| Formula | Space group | System | Method | Shortest He-Ti interatomic distance [Å] | Shortest He-N interatomic distance [Å] | Distance from He to the nearest ideal N lattice site (vacant) [Å] |
|---|---|---|---|---|---|---|
| titanium mononitride (TiN) | No. 225 | V_N–He complex, 3 Ti and 3 N around the helium atom | r2SCAN | 1.93 | 2.30 | 0.92 |